DFT results

- Cs2MnBr4 (space group I4/mmm): GGA-PBEsol (remark: not the ground state) single-crystal elastic constant C33 32.59 GPa, single-crystal elastic constant C44 3.75 GPa, maximum atom-resolved spin moment 4.492 μ_B, ν (Hill average) 0.320, aggregate compressional wave velocity VP 2.533 km s⁻¹, shear sound speed (polycrystalline) 1.304 km s⁻¹